cubic yttrium oxide, complex of a vacant oxygen site and nitrogen incorporated on the oxygen sublattice, charge 0, spin 1/2, about C1 symmetry, nucleus: Y with 4 O at 2.20 to 2.34 Å and 1 N at 2.25 Å, 4.25 Å from the atom with the most spin | DD-PBE0 on HSE06 geometries (remark: hardly checked against measurements for such a metal; the orbital term is left out, and may be large; the isotropic part lacks core polarization) | A_iso(⁸⁹Y) -35.7 MHz | axial component b of the ⁸⁹Y hyperfine tensor (where A∥ = a + 2b) -3.39 MHz